Simulation summary

According to ωB97X-D3(BJ), gaseous Cr(CO)4(NCMe)⁺ (quartet, cation of: (acetonitrile)tetracarbonylchromium) (remark: a ground state's spin is unsure) has a zero-point vibrational energy of 2.142 eV.

At the ωB97M-V/SMD//B3LYP-D4 level, the aqueous oxidation of the Ge-Ge bond of GeH3-GeH3 (a cluster model of germanium) by ClO⁻ (3 further explicit waters, etchant at 1 mol/L, one-step oxidation) (remark: this method missed its lab check; the change with temperature is unreliable; only the oxidant's O transfer was searched, and its Cl transfer may be much faster; ωB97M-V's barriers for Ge and SiGe are far above those from measured etch rates) shows an effective activation Gibbs energy at 80 °C (maximum rise above the lowest preceding minimum, reactants included) of 139.6 kJ/mol and a log10(k$_{Eyring}$/s⁻¹) per bond at 80 °C with 1 mol/L etchant of -7.8.

According to r2SCAN + T-matrix and Boltzmann transport, a Li substitutional on C in 3C-carborundum (space group F$\bar{4}$3m) (charge +1, 2 unpaired electrons, Li relaxed off the site, like an interstitial beside a vacancy, no free-carrier scattering) (remark: this method missed its lab check on dopants that give free carriers; the defect's scattering is probably a little low; leaves out scattering by the defect's spin or reorientation; may not be converged in the phonon mesh; rough, as a distortion around the defect is nearly unstable) has a defect concentration for a 10% reduction in lattice thermal conductivity at 300 K of 1e+18 per cm³ and a defect concentration for a 50% reduction in lattice thermal conductivity at 300 K of 1.6e+19 per cm³.

According to RPBE//rev-vdW-DF2, the conversion of one adsorbed N$_{2}$H$_{4}$ to 2 adsorbed NH$_{2}$ species on the ruthenium (0001) surface precovered by PF$_{3}$ at an areal density of 2.9 per nm² (1.02 nm² cell) (remark: any barrier to entering the layer is left out) has a transition-state energy referenced to the vapour-phase reactant of -0.54 eV.

At the harmonic transition-state theory on RPBE//rev-vdW-DF2 level, I abstraction from CH$_{3}$CH$_{2}$I* forming C$_{2}$H$_{5}$* and I* on Rh(111) functionalized with 1.9 acac per nm² (1.57 nm² cell, acac: acetylacetonate) (remark: any barrier to entering the layer is left out) shows a base-10 logarithm of the reaction probability per incident gas molecule at 300 °C, if not blocked by the layer of -11.2.

According to r2SCAN + Landauer transport, the Σ83 (735)[11-2] symmetric tilt grain boundary in rock-salt ZrN (remark: this method missed its lab check on pure metals' clean boundaries; may not be converged) has a specific resistance of 1.29 fΩ m², a R̄ of 59.8 % and a Landauer G/A of 0.4618 ×10¹⁵ S/m².

According to HSE06 hybrid DFT, a Li interstitial defect next to a Ca substitutional on Hf in monoclinic hafnium dioxide (charge 0, spin 1/2, about C1 symmetry, nucleus: Hf with 7 O at 2.05 to 2.20 Å, 3.52 Å from the atom with the most spin) (remark: this charge is never the stable one) has a Voronoi spin population of the atom of -0.004 electrons and a N$_{d}$↑ − N$_{d}$↓ in the atom's PAW sphere of -0.004 electrons.

At the r2SCAN meta-GGA level, Sn migration by the vacancy mechanism in TaN (space group P-6m2) (on N's site, paired with a vacancy of N) (remark: a structure wasn't relaxed in its final electronic state) shows a Bader charge on Sn in the most stable configuration of -0.72 e, a local magnetic moment on Sn in the most stable configuration of 0 Bohr magnetons, a relaxation volume Ω$_{rel}$ of the lowest-energy state of 21.1 Å3, a shortest Sn-Ta distance in the lowest-energy state of 2.42 angstrom and a shortest Sn-N distance in the lowest-energy state of 2.94 angstrom.

At the PBEsol ΔSCF on r2SCAN+rVV10 geometries level, an O atom (in CO; bonded to C, and to 3 Ta of the surface) of reacted CO2 (split into CO (on Ta) and O (on Ta)) on bare Ta(110) (coverage 0.81 per nm²) (remark: other products may be lower) shows an O 1s core-level binding energy relative to E$_{F}$ (calibrated against one experimental peak) of 532.54 eV.

At the r2SCAN meta-GGA level, polar orthorhombic (Pca21) HfO2 with Er on 6.25% of the cation sites and compensating vacancies on 1.56% of the O sites (clamped to the polar phase's (111) plane at +2% biaxial strain, in its own lowest orientation, one quasi-random Hf30Er2O63 cell) (remark: not checked against measurements) shows a total energy difference with respect to the Pca2_1 ferroelectric film of 0.0 meV per formula unit.

According to transition-state theory on rev-vdW-DF2 with r2SCAN+rVV10's prefactor, a Zn monomer on bare NiAl(110) (remark: the same calculation in r2SCAN+rVV10 missed its lab check on barriers) has a hopping rate per path in the second easiest direction at 25 °C of 110000 s⁻¹, a hopping rate per path in the second easiest direction at 100 °C of 3.3e+06 s⁻¹, a hopping rate per path in the second easiest direction at 250 °C of 1.7e+08 s⁻¹ and a hopping rate per path in the second easiest direction at 400 °C of 1.5e+09 s⁻¹.

According to ωB97M-V//r2SCAN+rVV10, the reaction SiH4(g) → SiH3* + H* (dissociative adsorption; SiH3 goes to the Ga atom and H to the Sb atom) at two bonded surface atoms (bare Ga and bare Sb) on clean (110) face of GaSb (1.58 nm² cell) (remark: r2SCAN+rVV10 missed its lab check on barriers) has a transition-state energy relative to the adsorbed state of 1.47 eV, a transition state energy with respect to the isolated reactants of 1.09 eV, a reverse reaction barrier of 0.92 eV and an overall reaction barrier, maximum energy rise from any state to a subsequent state of 1.47 eV.

According to RPBE on r2SCAN+rVV10 geometries, a shorted capacitor of polar (Pca21) Hf0.5Zr0.5O2 (001) between Mo(110) electrodes (8 cation planes thick, ordered alloy, bcc Mo strained to fit the film, single domain, polarization counted from cubic fluorite, with In in place of all the outermost cations and 1/2 O removed for each outermost cation at its top interface) (remark: not checked against measurements; an interface reacted; such voltages were far off in lab checks, mostly with the wrong sign) has a built-in bias from the top-minus-bottom electron barrier difference at zero electric displacement of 1.46 V.

At the DD-PBE0 on HSE06 geometries level, a Ga interstitial next to a Ca substitutional on Ga in beta-gallia (space group C2/m) (charge +1, spin 1/2, on the Ga site with 6 O at a mean 2.00 Å, about C1 symmetry, nucleus: O with 4 Ga at 1.90 to 2.11 Å, 2.92 Å from the atom with the most spin) (remark: this charge is never the stable one) shows an a$_{iso}$(¹⁷O) of -80.0 MHz, a ¹⁷O anisotropic hfi parameter (A∥ − a)/2 of -10.2 MHz, an eQV_zz/h at the ¹⁷O nucleus of -2.08 MHz and a Voronoi spin population of the atom of 0.070 electrons.

At the r2SCAN+rVV10 level, the removal of one surface atom as Co(g) on initially adsorbate-free CoSi$_{2}$(111) with an outermost Si-Co-Si trilayer, bearing 0.9 adsorbed N atoms per nm² (1.10 nm² cell) (remark: not checked against measurements; a rebuilt layer, which a real surface needn't reach; an upper bound; r2SCAN+rVV10's magnetism here may be an artefact) shows a removal energy at the easiest site found, with any ligands taken from the surface of 5.32 eV.

At the r2SCAN with semicore states level, an O atom (bonded to 2 Ga and 2 Zn at 1.83 to 2.22 Å) in Ga-Zn-O in the amorphous phase (Ga:Zn at. ratio 5:1) (defect-free, quenched sample 3) (remark: such values missed their lab check; a learned potential made the glass; the sign means little, as η is near 1) shows an electric quadrupole coupling constant C_Q of the O-17 nucleus of -3.33 MHz.

At the LAK on r2SCAN geometries level, crystalline InGaZnO$_{4}$ (R3m) at a substitutional Tl doping level of 1.4×10²¹/cm³ (Zn-site fraction 11.1%) (crystal with Ga and Zn in separate layers, periodic array of neutral dopants, at the undoped r2SCAN lattice, no spin-orbit coupling) (remark: the same calculation in HSE06 missed its lab check) shows a conductivity effective mass along c (pristine host, rigid-band model, same electron density) of 0.518 mₑ and a rigid-band optical mass m*$_{opt}$ perpendicular to c of the undoped crystal at matched electron density of 0.444 mₑ.

According to PBEsol on r2SCAN geometries, an P atom dissolved interstitially in amorphous Hf$_{41}$Si$_{11}$N$_{48}$ (relaxed from the largest voids, mean over sites) (remark: the same calculation in r2SCAN missed its lab check; a learned potential made the glass; the electronic state varies in some hops; single hops understate the barrier to diffusion) has a lowest barrier for a single hop of 1.60 eV and a saddle-point energy of the lowest-barrier hop relative to bulk P of 0.82 eV.

According to r2SCAN+rVV10 with spin–orbit coupling, a single Fe atom adsorbed on a suspended 2H-MoTe$_{2}$ monolayer (remark: the same atoms are lower as another defect; such values missed their lab check) has a (1+/0) defect level above the top of the valence band of 0.40 eV, a (1+/0) defect level below the bottom of the conduction band of 0.64 eV, a charge-state transition energy E(+1/0) on the absolute vacuum scale of -4.55 eV, a (0/1-) defect level above the top of the valence band of 1.27 eV, a (0/1-) defect level below the bottom of the conduction band of -0.23 eV and a charge-state transition energy E(0/-1) on the absolute vacuum scale of -3.68 eV.

At the r2SCAN+rVV10 level, the reaction Hf-N + H2 → Hf-H + H-N of one molecule with one Hf-N bond in amorphous Hf2Si2O5N2 (at one 2.41 Å bond picked as typical, with the attacked Hf bonded to 5 O and 3 N, and the leaving N to 2 Si and 2 Hf at angles of 90°, 97° and 129° to the bond, at the transition state) (remark: a learned potential made the glass; other bonds change too; the attacked bond doesn't fully break; the product is barely a minimum) shows a net atomic charge on the attacked Hf (Bader) of 2.53 e, an atoms-in-molecules (AIM) net charge of the leaving nitrogen of -2.04 e, a Bader effective charge of the attacking H atom from the molecule of -0.41 e and a net atomic charge of the transferred H from Bader analysis of 0.30 e.

At the HSE06 hybrid DFT level, Pca2₁ ZrO$_{2}$ with Mg on 6.25% and W on 6.25% of the cation sites (stress-free, one quasi-random Zr28Mg2W2O64 cell) (remark: not checked against measurements) shows a calculated E$_{g}$ (counting any defect levels) of 4.18 eV.

At the B3LYP-D4/C-PCM level, the second transition state for H$_{3}$PO$_{4}$-assisted hydrolysis of the Si–O bond in the SiO$_{2}$ cluster model SiF$_{3}$-OSi(OSiH$_{3}$)$_{3}$ in aqueous solution (3 further explicit waters, etchant at 1 mol/L, associative path; at this point: H transfer) shows a Si–O_LG distance (LG: leaving group) of 1.648 angstrom and a modulus of the imaginary frequency ω$_{i}$ of 312 1/cm.

According to rev-vdW-DF2, N$_{2}$H$_{4}$* → NH$_{2}$NH* + H* on Ir(211) already carrying 12.8 × 10¹⁴ F adatoms/cm² (1.09 nm² cell) (remark: this method missed its lab check on clean surfaces' barriers; the layer rearranges into a higher form than its reference, and a lower one may exist) has an E$_{a}$ from the adsorbed reactant of 1.73 eV.

According to TASK, O interstitial near the amorphous HfO$_{2}$/amorphous In$_{2}$O$_{3}$ interface (3.4 Å into the amorphous HfO2 from interface 2, bonded to 3 Hf + 1 O at charge 0, bonded to 3 Hf at charge -2) (remark: one site in one model; its depth differs with its charge; the same calculation in HSE06 missed its lab check) has a disproportionation energy U_eff for 2 D^q → D^(q+1) + D^(q−1), q = -1 of -0.59 eV.

At the r2SCAN meta-GGA level, a Zn atom (bonded to 4 O; 2.97 Å from the defect) at interstitial H (charge -1; as a hydroxyl; nearest metals Zn at 2.4 Å, Zn at 2.4 Å, Zn at 2.7 Å, Zn at 2.8 Å and Zn at 2.9 Å) in In-Zn-O in the amorphous phase (In:Zn at. ratio 1:3) (remark: not checked against measurements; a learned potential made the glass; it may ionize in a larger cell; metals trap two of the electrons, and in HSE06 such forms are almost never as stable as charge +1; includes a lasting rearrangement of the glass; without the cell's charged background, about 0.2 eV higher per unit of positive charge; with the core hole its sign may differ) shows an initial-state Zn 1s binding energy relative to the average for zinc in the defect-free film of -0.10 eV and an initial-state chemical shift of the Zn 1s XPS binding energy from the same atom's defect-free value of 0.05 eV.

According to transition-state theory on HSE06-D3(BJ)//r2SCAN+rVV10, the etch step (*N)Si(OH)3 + H2O(g) + H2O(g) → *NH + H2O(g) + Si(OH)4(g) (H2O breaking the last Si-N back bond, with a second H2O as the proton's relay; once the site has reacted with 2 H2O; the site also has a dative bond to *NH2) on β-Si3N4(10-10) with 4.5 NH2 and 4.5 NH per nm² (1.32 nm² cell) (remark: r2SCAN+rVV10 missed its lab check on barriers; a barrierless path may exist; a higher saddle may lie on the way; a lower path may exist) has a base-10 logarithm of the first-order rate constant in s⁻¹ for reaction of the adsorbed reactant at 25 °C of -7.8, a base-10 logarithm of the first-order rate constant in s⁻¹ for reaction of the adsorbed reactant at 250 °C of 0.9 and a base-10 logarithm of the first-order rate constant in s⁻¹ for reaction of the adsorbed reactant at 600 °C of 5.4.

According to r2SCAN meta-GGA, ZrB2 (space group P6/mmm) (AlB2-type structure, in tension along [2-1-10], other stresses relaxed) has an effective elastic modulus of the slowest sound wave at tensile strain ε = 7.5% of 144.2 GPa and an effective elastic modulus of the slowest sound wave at tensile strain ε = 10% of 56.5 GPa.

According to LDA + Kubo-Greenwood on PBEsol geometries, a random distribution of aluminum vacancies in cobalt monoaluminide (space group Pm$\bar{3}$m) (6.1 per 100 lattice sites, or 12% of the Al sites, begun with parallel moments, atoms at rest, averaged over directions, two spin channels in parallel) (remark: spin mixing could raise it; not fully relaxed) has a ρ$_{0}$ of 51.0 uOhm cm and a ρ$_{res}$/c (c = defect concentration) of 8.3 μΩ cm per % of sites.

At the HSE06 hybrid DFT level, a Sr substitutional on Mo in 2H-molybdenum(IV) selenide (with the pure elements as reservoirs) (remark: not converged with the cell's size; a hybrid suits this metal reservoir poorly; not checked against measurements) shows an energy of defect formation with the Fermi level at the gap centre of 2.94 eV, a defect charge state q (E$_{F}$ at midgap) of -1 e and an E$_{f}$(q = -1, E$_{F}$ = E$_{VBM}$) of 3.64 eV.

At the RPBE on r2SCAN geometries level, vacancy-assisted Na migration in iridium dioxide (space group P4$_{2}$/mnm) (on Ir's site, paired with a vacancy of Ir) (remark: not checked against measurements; a structure wasn't relaxed in its final electronic state; a saddle isn't fully relaxed; activation energies built on it missed their lab check) shows an E$_{m}$ along [1$\bar{1}$0] of 3.55 eV, an upper-bound migration barrier for diffusion in the (1$\bar{1}$0) plane of 3.88 eV, an E$_{m}$ (3D), upper bound of 4.20 eV and a peak energy of the highest impurity–vacancy exchange step, measured from the most strongly bound impurity–vacancy pair of 1.51 eV.

According to RPBE on r2SCAN geometries, Ga on W's site in amorphous W36Si14N50 (mean over sites) (remark: not checked against measurements; a learned potential made the glass; only 1 site gave a value; sites were chosen for an easy hop of the host's atom) has a binding energy of the solute–V_W pair at neighbouring sites (positive = bound) of 0.78 eV.

According to r2SCAN+rVV10 with HSE06 band edges, a W substitutional on Al in ordered AlSb$_{0.5}$As$_{0.5}$ (space group P$\bar{4}$m2) (an ordered alloy) (remark: spin-orbit coupling matters here, and is left out; less sure for a partly filled d or f shell) has a (1+/0) defect level above the top of the valence band of 0.91 eV and a (1+/0) defect level below the bottom of the conduction band of 0.42 eV.